Computed values

r2SCAN meta-GGA run on Rh3Cu5 (space group R-3m) finished: volume-specific absorption cross-section σ_abs/V of a small sphere in H₂O (400–700 nm) = 15 μm²/μm³, volume-specific absorption cross-section σ_abs/V of a small sphere in H₂O (700–1350 nm) = 3.1 μm²/μm³